Computed values

the reaction Ni(CH2CHCH2)(Cp)* → Ni(cyclo[CCHCHCHCH])(CH2CHCH2)* + H* on Al/Ni-terminated NiAl(110) precovered with 12.8 Al per nm², 0.94 nm² cell by optB88-vdW//rev-vdW-DF2 (remark: the same calculation in rev-vdW-DF2 missed its lab check on clean surfaces' barriers; the surface itself rearranges; a lower path, on which other bonds change too, may exist) => activation barrier relative to the adsorbed reactant 2.27 eV, TS energy vs. gas-phase reactant 0.17 eV
Re (space group P63/mmc), in tension along [10-10], other stresses relaxed by PBEsol (remark: not checked against measurements; in r2SCAN the structure is unstable, or nearly so, even before it's strained; earlier instabilities weren't tested) => engineering tensile strain at peak stress 22.5 %